Calculated properties

According to r2SCAN, tantalum at the (20-21)[1-210] symmetric tilt grain boundary in hcp ruthenium (Ru substitutional site, 1.3 Å off the boundary plane, 1 solute/0.72 nm²) (remark: this method missed its lab check) has an E_seg relative to a substitutional site in bulk Ru (negative if bound) of -0.13 eV.